ZrN (space group Fm-3m), freestanding 0.66-nm-thick (111)-oriented thin film, 5 atomic planes thick, zirconium outermost on each side / DFT-r2SCAN (remark: magnetic here, unlike the bulk, perhaps spuriously) / largest atomic magnetic moment 0.42 μB / lowest atomic magnetic moment (negative if opposed to the largest) -0.06 μB / net sum of the atomic magnetic moments (per 5-atom cell) 0.80 μB